{"compound": "hydroxylated m-HfO2(-111) with terminal and bridging OH coverages of 2.3 and 2.3 nm⁻²", "system": "surface O atom (bonded to Hf, and to Si of the adsorbate; accepting an H bond from O; level with the adsorbate-free surface's top heavy atom) beside the adsorbed product of the step O-H* + SiMe3Cl → O-SiMe3* + HCl, adsorption density 0.76 nm⁻²", "method": "r²SCAN+rVV10", "remark": "the product may have lower forms", "oxygen–hafnium bond length [Å]": 2.00, "d(O–Si_ads) [Å]": 1.63, "length of the hydrogen bond accepted from oxygen, measured between H and the acceptor [Å]": 1.96}
{"compound": "hydroxylated α-cristobalite SiO2(101) (single silanols, 4.9 OH/nm²)", "system": "O atom (in Cl2HfO; bonded to Hf; accepting an H bond from O) of the adsorbed product of the step O-HfCl3* + O → O-HfOCl2* + Cl (earlier: HfCl4 binds at O-H and loses Cl as HCl), adsorption density 0.61 nm⁻²", "method": "r²SCAN+rVV10", "remark": "the product may have lower forms", "oxygen–hafnium bond length [Å]": 1.97, "length of the hydrogen bond accepted from oxygen, measured between H and the acceptor [Å]": 1.72, "vertical distance above the highest heavy atom of the adsorbate-free surface [Å]": 1.3}